First-principles data

TiCl4 (C2/c); r2SCAN+D3(BJ); formation energy from the elements -1.86 eV atom⁻¹
hexagonal ZrMoP₂ (P6̄m2, No. 187); PET-OMAD-S (machine-learned potential); formation energy from the elements -1.04 eV atom⁻¹
Cd5S4Se (Imm2); r²SCAN; formation energy from the elements -0.78 eV atom⁻¹
In2Ga2P3As (R3m); GGA-PBE; formation energy from the elements -0.27 eV atom⁻¹